According to DD-PBE0, self-trapped holes (a peroxide at charge +2) in amorphous Ga-Zn oxide (Ga:Zn = 1:5) (on atoms within a few Å of a VBM O site, originally bonded to Zn at 1.90, 1.98, 1.98 and 2.01 Å, E$_F$ at the CBM, relative to the perfect film) (remark: a learned potential made the glass; not checked against measurements, and a related check on crystals missed; a single hole may be bound too weakly; one site in one model; includes a lasting rearrangement of the glass) has an energy of formation for charge state +1 of 2.73 eV.

According to r2SCAN, an In atom (bonded to 6 O and 1 H; to 6 O without the defect; 1.91 Å from the defect) at an O vacancy with one H 2.3 Å away (charge -1; as H on metal; the missing O was bonded to 1 In and 2 Zn; the metals nearest to the vacant site are Zn at 1.5 Å, Zn at 1.6 Å, In at 1.8 Å, In at 3.0 Å and In at 3.7 Å) in amorphous In-Zn oxide (In:Zn = 5:1) (remark: not checked against measurements; a learned potential made the glass; it may ionize in a larger cell; metals trap two of the electrons, and in HSE06 such forms are almost never as stable as charge +1; without the cell's charged background, about 0.2 eV higher per unit of positive charge; with the core hole its sign may differ) has an In 1s XPS binding energy shift (initial-state approximation) referenced to the mean of all In sites in the defect-free film of 0.01 eV and a change in the atom's initial-state In 1s binding energy on introducing the defect of -0.16 eV.

At the transition-state theory on PBEsol level, a single Ta adatom at a B step (with a triangular microfacet) of Ru(0001) (remark: the same calculation in r2SCAN+rVV10 missed its lab check on barriers; the prefactor is assumed, and may be tenfold off) shows a per-path rate constant for interlayer exchange down the step at 25 °C of 470 s⁻¹, a per-path rate constant for interlayer exchange down the step at 100 °C of 41000 s⁻¹, a per-path rate constant for interlayer exchange down the step at 250 °C of 6.7e+06 s⁻¹ and a per-path rate constant for interlayer exchange down the step at 400 °C of 1.1e+08 s⁻¹.

At the r2SCAN+rVV10 level, a 5-atom manganese cluster supported on monolayer HfS$_2$ in the 1T phase (lowest-energy flat-lying configuration) (remark: the flat form isn't level) shows a minimum Mn-Mn interatomic distance in the cluster of 2.55 Å, a shortest distance to a surface S atom of 2.27 Å, a net Bader charge of the cluster of 2.62 e, a net Hirshfeld spin moment of the cluster of 4.5 μB and a cluster/support interaction energy with the isolated cluster kept at its adsorbed geometry (positive for attraction) of 6.30 eV.